Crystal; Space group; Functional; Frequency of the softest zone-centre optic mode with a machine-learning interatomic potential (negative when imaginary) [1/cm]; ML-potential frequency of the top Gamma-point phonon excluding the LO shift [1/cm]; Lowest vibrational wavenumber among modes that double the unit cell (machine-learned force field, negative when imaginary) [1/cm]; Most negative phonon frequency (MLIP, 0 if no imaginary modes) [1/cm]; Highest phonon frequency from a machine-learned interatomic potential [1/cm]; Average phonon frequency from a machine-learning interatomic potential [1/cm]
Sr3Fe2O5; Immm; a learned potential, harmonic, on a structure that the potential relaxed and DFT didn't; 84; 551; 44; 0; 645; 266